Computed values

1. Rb$_4$PtO$_4$ in C2/m, no. 12: r2SCAN shifted to the HSE06 gap long-wavelength refractive index 1.99, high-frequency dielectric constant 3.96, RI at 589 nm 1.94, long-wavelength Δn 0.410, birefringence Δn at 589 nm 0.680, optical absorption edge at 1 μm⁻¹ (direct transitions only) 1.51 eV
2. RhH$_2$Cl$_6$ in C2/c, no. 15: r2SCAN+rVV10 shifted to the HSE06 gap long-wavelength refractive index 2.23, high-frequency dielectric constant 4.99, RI at 589 nm 2.34, long-wavelength Δn 0.254, birefringence Δn at 589 nm 1.420, optical absorption edge at 1 μm⁻¹ (direct transitions only) 1.28 eV
3. Cs$_2$InTiCl$_6$ in Immm, no. 71: r2SCAN+U+rVV10 shifted to the HSE06 gap long-wavelength refractive index 1.90, high-frequency dielectric constant 3.62, RI at 589 nm 2.01, optical absorption edge at 1 μm⁻¹ (direct transitions only) 2.60 eV, theoretical onset–gap separation (E$_{onset}$ − E$_{gap}$) 0.11 eV, optical absorption edge at 10 μm⁻¹ (direct transitions only) 3.55 eV
4. Ca$_2$CuRh$_3$O$_8$ in Cm, no. 8: r2SCAN shifted to the HSE06 gap long-wavelength refractive index 3.18, high-frequency dielectric constant 10.1, RI at 589 nm 1.90, long-wavelength Δn 1.065, birefringence Δn at 589 nm 0.671, optical absorption edge at 1 μm⁻¹ (direct transitions only) 0.86 eV